Computed values

(001)-oriented PbHf2O5 surface [No. 65] by r2SCAN (remark: perhaps lowered by a distortion) -> surface energy γ 0.92 J/m²
InTe2 [Pnnm], (010) surface by r2SCAN+rVV10 -> surface energy γ 0.22 J/m²
La16CoNi11Rh4 [No. 42], spin polarisation off by r2SCAN -> mean atomic volume 22.9 Å³/atom
ScInTe3 [No. 160] by the study of doping limits (r2SCAN+rVV10, against HSE06's band edges) -> p-type pinning level E_pin − E_VBM -0.25 eV, n-type doping limit below the conduction band minimum 0.13 eV
Sr3Ga2O6 [P1], (010) surface by r2SCAN+rVV10 (remark: may be polar) -> surface energy γ 1.24 J/m²
PdV2O6 [P-1] by r2SCAN+U -> bulk modulus B 84 GPa
chalcopyrite MgSiAs2 [I-42d] by r2SCAN -> lowest E_f (antisite pair) 1.73 eV
ZrNiHg [No. 63], neutral nickel monovacancy by r2SCAN -> vacancy-induced change in total magnetic moment 0.00 μ_B
Mg2NbN3 [No. 9] by r2SCAN (remark: no self-trapped carrier was found) -> stabilisation energy of the self-trapped hole relative to the delocalised hole 0.00 eV
(10-10)-oriented Lu8Y7BiO24 surface [No. 164] by r2SCAN -> surface energy γ 1.19 J/m²
BaPd2PbAs [I4/mmm], (116) surface by r2SCAN -> surface energy γ 0.67 J/m²
LaCuGe2 [No. 63], compare: elements by RPBE -> V0 (RPBE) 21.03 Å³/atom, ΔEf (RPBE) -0.604 eV atom⁻¹